Simulation summary

Within rSCAN, rhombohedral Ga₂BiAs (R3m) is found to have a density of states within about 0.2 eV of the Fermi energy of 0.075 states/eV per atom.